[r2SCAN+U] MgFeAlO4 [Imma]: density = 4.10 g/cm³, energy above competing phases = 31 meV/atom
[r2SCAN] MgSi7C7 [P3m1]: density = 3.17 g/cm³, energy above competing phases = 32 meV/atom, cohesive energy = 6.09 eV/atom
[r2SCAN] ordered Sn0.5Si0.5O2 [P2_1]: density = 5.00 g/cm³, cohesive energy = 5.55 eV/atom
[r2SCAN] ScZrN2 [P-3m1]: density = 5.82 g/cm³, energy above competing phases = 30 meV/atom, cohesive energy = 6.90 eV/atom, states at Fermi level = 0.24 per eV per atom
[r2SCAN] MgZrTc4 [P63mc]: density = 8.48 g/cm³, cohesive energy = 5.58 eV/atom, states at Fermi level = 0.918 per eV per atom
[r2SCAN] BaPb2Si3O9 [C2/c]: density = 5.44 g/cm³, energy above competing phases = 50 meV/atom, cohesive energy = 5.77 eV/atom
[optB86b-vdW] AlS3O9Cl3 [P-3]: density = 2.14 g/cm³, energy above competing phases = 29 meV/atom
[r2SCAN] ReIrGeSi2 [Pbcn]: density = 11.48 g/cm³, energy above competing phases = 23 meV/atom, cohesive energy = 5.98 eV/atom
[HSE06] Re6RuOs [P-6m2]: density = 20.50 g/cm³, energy above competing phases = 7 meV/atom
[PBEsol] NiAs-type ScTe [P6_3/mmc]: density = 5.84 g/cm³, energy above competing phases = -22 meV/atom, states at Fermi level = 0.79 per eV per atom [expt.: density 5.65 g/cm³ (hexagonal, 298 K)]
[r2SCAN] SrAlSi5 [Pnma]: density = 2.96 g/cm³, energy above competing phases = 83 meV/atom, cohesive energy = 4.24 eV/atom, states at Fermi level = 0.14 per eV per atom
[r2SCAN+rVV10] CdBi3 [Im-3m]: density = 9.81 g/cm³, energy above competing phases = 107 meV/atom, cohesive energy = 2.14 eV/atom, states at Fermi level = 0.50 per eV per atom
[r2SCAN] ZnBiAs [P4_12_12]: density = 6.64 g/cm³, energy above competing phases = 95 meV/atom, cohesive energy = 2.26 eV/atom
[r2SCAN] LaTiTaO6 [P312]: density = 6.32 g/cm³, energy above competing phases = 21 meV/atom, cohesive energy = 7.19 eV/atom
[r2SCAN] Rb2Sc(HPO3)2Cl [P-3m1]: density = 2.84 g/cm³, energy above competing phases = 25 meV/atom, cohesive energy = 4.82 eV/atom
[r2SCAN+rVV10] LiNiBeSi [F-43m]: density = 4.25 g/cm³, energy above competing phases = 48 meV/atom, cohesive energy = 4.15 eV/atom, states at Fermi level = 0.23 per eV per atom
[r2SCAN] Li3Sc2Al15 [R-3m]: density = 2.58 g/cm³, energy above competing phases = 13 meV/atom, cohesive energy = 3.57 eV/atom, states at Fermi level = 0.27 per eV per atom
[r2SCAN] Ca2PbZr3O9 [Pnma]: density = 5.85 g/cm³, cohesive energy = 6.59 eV/atom
[r2SCAN+rVV10] ordered CaTe0.5Se0.5 [R-3m]: density = 4.14 g/cm³, energy above competing phases = 21 meV/atom, cohesive energy = 4.52 eV/atom
[r2SCAN] Fe2N [P-3m1]: density = 6.81 g/cm³, energy above competing phases = 41 meV/atom, states at Fermi level = 0.32 per eV per atom [expt.: Fe2N (phase not stated): density 7.08 g/cm³ (X-ray density)]
[r2SCAN] BS [C2/m]: density = 2.57 g/cm³, energy above competing phases = 48 meV/atom, cohesive energy = 5.00 eV/atom
[r2SCAN] LuScTe2 [P-3m1]: density = 7.38 g/cm³, energy above competing phases = 13 meV/atom, cohesive energy = 4.54 eV/atom, states at Fermi level = 0.61 per eV per atom
[r2SCAN] LiGa2Al3O8 [P4_332]: density = 4.59 g/cm³, energy above competing phases = -31 meV/atom, cohesive energy = 5.74 eV/atom
[r2SCAN] Hf2N [P42/mnm]: density = 13.37 g/cm³, energy above competing phases = 13 meV/atom, cohesive energy = 7.19 eV/atom, states at Fermi level = 0.40 per eV per atom